At the PET-OMat-S (machine-learned potential) level, In2GaNSb2 in P3m1 (-1.5% biaxial strain in the (11-20) plane) shows an atomic volume of 26.5 A^3/atom.

At the MACE-MPA-0 (machine-learned potential) level, Pd1 Pt1 Zr6 in Pm-3 shows an atomic volume of 20.5 A^3/atom.